the second transition state in the aqueous oxidation of the Ge-Si bond of GeH(GeH3)2-SiH3 (a cluster model of SiGe) by HO2⁻, 3 further explicit waters, etchant at 1 mol/L, multistep oxidation; at this point: Ge-Si breaks | B3LYP-D4/C-PCM | internuclear distance of the scissile Ge–Si bond to the leaving group 2.766 Å | magnitude of the imaginary frequency ν‡ 62 cm^-1